DFT results

Calculations on an In atom (bonded to 5 O; 3.17 Å from the defect) at an O vacancy holding one H (charge -1; as H on metal; the missing O was bonded to 2 Ga and 1 Zn; nearest metals Ga at 1.9 Å, Zn at 2.1 Å, Ga at 2.7 Å, Ga at 3.1 Å and Zn at 3.4 Å) in non-crystalline InGaZnO4 with LAK on r2SCAN geometries (remark: such values missed their lab check, which had only other elements; a learned potential made the glass; it may ionize in a larger cell; metals trap two of the electrons, and in HSE06 such forms are almost never as stable as charge +1) yield a ¹¹⁵In C_Q of 141 MHz.
Calculations on the surface reaction Ti(HN(CH3)2)(NH2)(ads) → Ti(NH2)(ads) + HN(CH3)2(ads) on TiN(100) with mixed N/Ti termination with rev-vdW-DF2 yield a dTS(Ti-N), breaking bond of 3.54 angstrom, a rigid-slab imaginary frequency at the first-order saddle point, given as a positive number of 76 cm⁻¹, a net QTAIM charge on the adsorbate in the transition state of 0.25 e and a ZPE correction to the forward barrier of -0.06 eV.
Calculations on the gas-phase reaction TaCl4(NEtMe) → TaCl4 + NEtMe with PBE0-D3(BJ) yield a r(Ta-N), leaving ligand, reactant geometry of 1.899 angstrom, a total Wiberg-Mayer bond order to the leaving ligand of 1.25, a relaxed force constant of the bond that breaks of 440 N/m, a Bader charge of the leaving ligand in the reactant of -0.29 e and a De (frozen fragment geometries) of 435 kJ mol⁻¹.
With rev-vdW-DF2, we obtain for AlHBr* → AlH* + Br* on W(110) (remark: this method missed its lab check) a forward barrier Ea,fwd, referenced to the adsorbed reactant of 0.24 eV.
With harmonic transition-state theory on optB88-vdW//rev-vdW-DF2, we obtain for the reaction Ru(EtCp)(dmpd)* → Ru(CH3C(CH)CHC(CH2)CH3)(EtCp)* + H* on Ru(0001) precovered with 1.3 dmpd per nm² (1.59 nm² cell, dmpd: 2,4-dimethylpentadienyl) (remark: the same calculation in rev-vdW-DF2 missed its lab check on clean surfaces' barriers; any barrier to entering the layer is left out; may be too fast, as any rise to the separated fragments isn't counted) a log10 γ (reaction probability per gas-phase collision with the surface, no blocking by the layer, 300 °C) of -0.2.
Calculations on interstitial K in amorphous Si3N4 (defect charge +1, ensemble average over cells) with RPA on r2SCAN's orbitals (remark: not checked against measurements; a learned potential made the glass; a saddle is unconfirmed; the guest binds to a flaw of the glass in some cells; a lower path may be missing; from 1 of 4 cells) yield a correction to the r2SCAN migration barrier, 10 Å from the minimum-energy site of -0.06 eV.
Calculations on a F interstitial neighboring a H interstitial in alpha-quartz silica (q = 0, point group C1) with RPBE at r2SCAN's lattice yield a bond length r(H–O) at the defect centre (72-site cell, one-point Brillouin-zone sampling) of 0.977 angstrom, a d(H···O) to the closest acceptor faced by the defect H (72-site supercell, 1 k-point) of 2.06 angstrom and a bond length r(F–Si) at the defect centre (72-site cell, one-point Brillouin-zone sampling) of 1.633 angstrom.
With DFT-r2SCAN, we obtain for Cl on O's site next to interstitial H in α-Al2O3 [R-3c] (charge 0) (remark: such values missed their lab check) an O 1s ΔBE (initial state, defective minus perfect crystal, 2-atom average at 1.6 Å from the defect center) of 0.06 eV, an initial-state chemical shift of the oxygen 1s binding energy for one atom 2.4 Å from the centre of the defect, referenced to the perfect lattice of 0.17 eV, an initial-state ΔEB(O 1s), defective minus perfect crystal, for a single atom 2.6 Å from the defect centre (lower signed value of 2 site types there) of -0.23 eV, an O 1s BE shift vs. defect-free bulk in the initial-state approximation (single atom 2.6 Å from the defect centre, higher-valued of 2 environments at this distance) of 0.03 eV, an initial-state chemical shift of the oxygen 1s binding energy for one atom 2.7 Å from the centre of the defect, referenced to the perfect lattice of -0.37 eV and an initial-state chemical shift of the oxygen 1s binding energy for one atom 2.9 Å from the centre of the defect, referenced to the perfect lattice of -0.16 eV.
With rev-vdW-DF2//r2SCAN+rVV10, we obtain for the reaction AsH2* + H* → AsH* + H2(g) (elimination from an adsorbed fragment; the group's H leaves with the other site's H) at neighbouring atoms of two dimers in one row (Ge-AsH2 and Ge-H) on H/Si(001)-(2×1), H-covered everywhere but the reaction site (lateral cell area of 2.36 nm²) (remark: not checked against measurements) a reaction energy to the separated products of 0.80 eV.
With TASK on r2SCAN geometries, we obtain for SnO2 (P42/mnm) with Ge on 4.17% of the Sn sites (1.1×10²¹ cm⁻³) (periodic array of neutral dopants, at the undoped r2SCAN lattice, no spin-orbit coupling) (remark: not checked against measurements) a number of free charge carriers in the host bands per impurity atom of 0.00.
With DFT (LDA), we obtain for cation–anion co-doped tetragonal Hf0.5Zr0.5O2 (P42/nmc) with Gd on 6.25% of cation sites and F on 3.12% of anion sites (cell and ions relaxed to zero stress, single Hf15Zr15Gd2O62F2 SQS cell) (remark: not checked against measurements) a short lattice constant of the pseudocubic cell of 5.042 angstrom, an intermediate pseudocubic lattice parameter of 5.055 angstrom and a longest pseudocubic axis of 5.123 angstrom.
With r2SCAN+rVV10, we obtain for the reaction Si-O + NH3 → Si-NH2 + H-O of one molecule with one Si-O bond in a-SiO2 with OH:Si = 1:6 (Si36O75H6 cell) (post-reaction structure for a 1.61 Å scissile bond chosen as representative, where the attacked silicon had 4 O ligands and the leaving oxygen bound 2 Si at 134° to the bond) (remark: the glass is a bond-switching model) a Bader atomic charge Q of the attacked silicon centre of 3.23 e, a QTAIM charge of the leaving O atom of -1.48 e, a net Bader charge on the reacting molecule's N of -1.71 e and a Bader charge on the transferred H atom of 0.67 e.